Calculated properties

W2Mo2Se6TeS, sheet
functional: PBE
enthalpy of mixing from the two-dimensional end members WMoSe₃Te and WMoSe₃S of the same structure type: -2.519 meV/atom